Calculated properties

bare Rh(111), surface Rh atom (bonded to 9 Rh, and to C and 2 Co of the adsorbate; 0.1 Å above the adsorbate-free surface's top heavy atom) beside intact adsorbed dicobalt hexacarbonyl tert-butylacetylene, coverage 1.01 per nm²
functional: r2SCAN ΔSCF on r2SCAN+rVV10 geometries
remark: its lab check passed, but had no case like this; partly dissociated, with a bond stretched by over 18%; at best metastable, as a reacted form is lower
BE(Rh 3d5/2) relative to the Fermi edge with single-line experimental calibration: 307.30 eV
E$_{B}$(Rh 3d5/2) − E$_{B}$(substrate Rh 3d5/2): 0.08 eV
ΔBE_initial(Rh 3d5/2) vs. substrate peak: -0.09 eV
final-state contribution to the Rh 3d5/2 core-level shift relative to the substrate peak: 0.17 eV